Simulation summary

- O7 Rh1 Sb1 Y2 (#74): DFT-r2SCAN (remark: without LO-TO splitting) highest optical phonon frequency at Γ 773 1/cm
- Pd1 Pt1 Si2 Sr1 (#119), Sr 3d core level, reference: strontium, in space group 225: DFT-r2SCAN electron binding energy with the Fermi level taken as zero 132.40 eV, chemical shift of the core level -1.80 eV, initial-state component of the XPS chemical shift -2.09 eV, final-state screening contribution to the chemical shift 0.29 eV
- cubic SrHfO3 (#221), electrons as charge carriers: r²SCAN + SOC S (300 K, doping 1e+18 cm⁻³) -481 μV K⁻¹, S (300 K, doping 1e+19 cm⁻³) -287 μV K⁻¹, S (300 K, doping 1e+20 cm⁻³) -119 μV K⁻¹, S (300 K, doping 1e+21 cm⁻³) -40 μV K⁻¹
- La2Te4SeS (Amm2), at 300 K: r²SCAN+rVV10 (remark: metallic, and in good metals electrons carry most of the heat; the lattice part leaves out scattering by electrons, so may be too high) κph ∥ a 4.9 W m⁻¹ K⁻¹, κL along b 4.5 W m⁻¹ K⁻¹, κ_lat (c axis) 0.64 W m⁻¹ K⁻¹
- B1 Bi3 O9 Te1 (#173): DFT-r2SCAN calculated Eg 3.33 eV
- NaAcPo2 (R-3m): r²SCAN+rVV10 ω_max 154 1/cm, maximum longitudinal phonon frequency at the Gamma point 154 1/cm, average phonon wavenumber 80 1/cm, Debye temperature from the mean lattice vibrational frequency 154 K, largest phonon DOS gap 0 1/cm, zero-point energy (ZPE) 14.9 meV atom⁻¹
- Ca2 Ga2 H2 O8 Si1 (#121): DFT-r2SCAN (remark: without LO-TO splitting) highest optical phonon frequency at Γ 3826 1/cm
- Cd1 Na6 O4 (#137), absolute temperature 300 K: DFT-r2SCAN κph ∥ a 3.5 W m⁻¹ K⁻¹, κL along b 3.5 W m⁻¹ K⁻¹, κ_lat (c axis) 3.3 W m⁻¹ K⁻¹